Computed values

Crystal & Space group & Theory & Result \\
\hline
CuV2O6 & P-1 & PET-OMat-S (machine-learned potential) & volume 13.7 Å³ per atom \\
ordered PuSe0.75S0.25 & Pm-3m & GGA-PBEsol & density 11.08 g/cm³; mean distance to the nearest neighbour 2.857 Å; lattice constant a 5.714 Å; mean distance from Se to its 6 nearest neighbours 2.857 Å; mean distance from S to its 6 nearest neighbours 2.857 Å \\
Mo3Ru & Pm-3n & rMS-RPBEl & density of states within about 0.4 eV of the Fermi level 1.060 states/eV per atom \\
palmierite-type Ba3Nb2O8 & - & DD-r2SCANH & calculated widest gap near the Fermi level 7.511 eV; calculated gap between filled and empty levels 7.511 eV \\